c-In2O3, substitutional Co on the In site (Co_{In}), S6-symmetric In site, charge +1, 1 unpaired electron, no free-carrier scattering, 1e20 defects/cm³; r²SCAN + T-matrix and Boltzmann transport (remark: this method missed its lab check on dopants that give free carriers; the defect's scattering is probably a little low; leaves out scattering by the defect's spin or reorientation; the change in the bonds probably reaches beyond the atoms calculated); mean phonon-defect scattering rate τ⁻¹ at a frequency of 0.5 THz: 0.012 ns⁻¹; mean phonon-defect scattering rate τ⁻¹ at a frequency of 1 THz: 0.18 ns⁻¹; mean phonon-defect scattering rate τ⁻¹ at a frequency of 1.5 THz: 0.89 ns⁻¹; mean phonon-defect scattering rate τ⁻¹ at a frequency of 2 THz: 3.0 ns⁻¹; mean phonon-defect scattering rate τ⁻¹ at a frequency of 3 THz: 28 ns⁻¹; mean phonon-defect scattering rate τ⁻¹ at a frequency of 4 THz: 50 ns⁻¹
rutile SnO2, substitutional Be on the Sn site (Be_{Sn}), charge -2, Be relaxed off the site, no free-carrier scattering, 1e20 defects/cm³; PBEsol (partly with r²SCAN force constants) + T-matrix and Boltzmann transport (remark: the same calculation in r2SCAN missed its lab check on dopants that give free carriers; the defect's scattering is probably a little low); mean phonon-defect scattering rate τ⁻¹ at a frequency of 1.5 THz: 7.3 ns⁻¹; mean phonon-defect scattering rate τ⁻¹ at a frequency of 2 THz: 29 ns⁻¹; mean phonon-defect scattering rate τ⁻¹ at a frequency of 3 THz: 95 ns⁻¹; mean phonon-defect scattering rate τ⁻¹ at a frequency of 4 THz: 110 ns⁻¹; mean phonon-defect scattering rate τ⁻¹ at a frequency of 6 THz: 140 ns⁻¹; mean phonon-defect scattering rate τ⁻¹ at a frequency of 8 THz: 130 ns⁻¹
zinc-blende ZnSe (F-43m), B on Se's site, charge -1, 2 unpaired electrons, no free-carrier scattering, 1e20 defects/cm³; PBEsol (partly with r²SCAN force constants) + T-matrix and Boltzmann transport (remark: the same calculation in r2SCAN missed its lab check on dopants that give free carriers; the defect's scattering is probably a little low; leaves out scattering by the defect's spin or reorientation; from a small supercell, whose images affect the defect strongly); mean phonon-defect scattering rate τ⁻¹ at a frequency of 0.5 THz: 0.079 ns⁻¹; mean phonon-defect scattering rate τ⁻¹ at a frequency of 1 THz: 1.8 ns⁻¹; mean phonon-defect scattering rate τ⁻¹ at a frequency of 1.5 THz: 19 ns⁻¹; mean phonon-defect scattering rate τ⁻¹ at a frequency of 2 THz: 48 ns⁻¹; mean phonon-defect scattering rate τ⁻¹ at a frequency of 3 THz: 46 ns⁻¹
zinc-blende BP (F-43m), La on B's site, charge +1, 1 unpaired electron, La relaxed off the site, no free-carrier scattering, 1e20 defects/cm³; r²SCAN + T-matrix and Boltzmann transport (remark: this method missed its lab check on dopants that give free carriers; leaves out scattering by the defect's spin or reorientation; rough, as its electronic state depends on the k-points; rough, as an atom is too loosely held to be harmonic); mean phonon-defect scattering rate τ⁻¹ at a frequency of 1.5 THz: 2.8 ns⁻¹; mean phonon-defect scattering rate τ⁻¹ at a frequency of 2 THz: 47 ns⁻¹; mean phonon-defect scattering rate τ⁻¹ at a frequency of 3 THz: 240 ns⁻¹; mean phonon-defect scattering rate τ⁻¹ at a frequency of 4 THz: 53 ns⁻¹; mean phonon-defect scattering rate τ⁻¹ at a frequency of 6 THz: 120 ns⁻¹; mean phonon-defect scattering rate τ⁻¹ at a frequency of 8 THz: 170 ns⁻¹